## Ca<sub>2</sub>Zr<sub>3</sub>O<sub>8</sub> [R-3m]
hybrid DFT (HSE06) results
E<sub>form</sub>: -3.42 eV/atom

## Ca2AsI [R-3m], no spin
DFT (r2SCAN) results
E<sub>form</sub>: -1.65 eV/atom

## CuSi<sub>2</sub>O<sub>5</sub> [Cmc2<sub>1</sub>]
r2SCAN+rVV10 results
E<sub>form</sub>: -2.43 eV/atom

## K<sub>2</sub>NiAs<sub>2</sub> [Cmcm], ISPIN = 1
DFT (r2SCAN) results
E<sub>form</sub>: -0.37 eV/atom